Calculated properties

β-Si3N4(0001) with 6.0 NH2 and 6.0 NH per nm², reaction Ga-N-H* + SiH2Cl2 → Ga-N-SiH2Cl* + HCl (next cycle's ligand exchange; following N-H* + GaMe3 → N-GaMe2* + CH4 and then N-GaMe2* + NH3 → N-GaMe(NH2)* + CH4 and then N-GaMe(NH2)* + NH3 → N-Ga(NH2)2* + CH4; the grafted Ga is bonded to one N and one NH2 of the surface), 1.50 nm² cell
functional: HSE06-D3(BJ)//r2SCAN+rVV10
remark: not checked against measurements
energy change on reactant adsorption (adsorbed minus separated): -1.48 eV
net energy change from isolated reactants to isolated products: -0.15 eV
reaction energy from separated reactants to separated products at the most favorable site found: -0.22 eV
energy of the adsorbed products relative to the separated reactants, prior to desorption: -1.31 eV
desorption energy of the gas-phase product: 1.16 eV

silicon (100) surface in the 2×1 reconstruction with one hydrogen atom at each end of every dimer, etch step (*Si)2(*SiH)Si• + CH2F2(g) → (*Si)2(*SiH)SiF + CH2F(g) (the dangling bond taking F from CH2F2), 1.18 nm² cell
functional: HSE06-D3(BJ)//r2SCAN+rVV10 with a ωB97M-V cluster correction
remark: not checked against measurements
energy change on adsorption of the intact reactant (negative if bound): -0.18 eV
net energy change from isolated reactants to isolated products: -0.62 eV
ΔE (separated reactants → adsorbed products): -0.81 eV
desorption energy of the gas-phase product: 0.20 eV

(101) face of α-cristobalite (SiO2) bearing 4.9 single silanols (≡Si–OH) per square nanometre, reaction O-H* + BH3 → O-BH2* + H2 (first ligand exchange), 1.63 nm² cell
functional: r2SCAN+rVV10
remark: not checked against measurements
energy change on reactant adsorption (adsorbed minus separated): -0.90 eV
net energy change from isolated reactants to isolated products: -1.35 eV
energy of the adsorbed products relative to the separated reactants, prior to desorption: -1.42 eV
desorption energy of the gas-phase product: 0.08 eV

aminated monoclinic HfO2(001), with 3.8 bridging NH2 and 3.8 bridging OH per nm², reaction N-H* + AlMe3 → N-AlMe2* + CH4 (first ligand exchange), 1.06 nm² cell
functional: RPBE//r2SCAN+rVV10
remark: not checked against measurements
energy change on reactant adsorption (adsorbed minus separated): -0.13 eV
net energy change from isolated reactants to isolated products: -1.22 eV
reaction energy from separated reactants to separated products at the most favorable site found: -1.31 eV
energy of the adsorbed products relative to the separated reactants, prior to desorption: -1.09 eV
desorption energy of the gas-phase product: -0.14 eV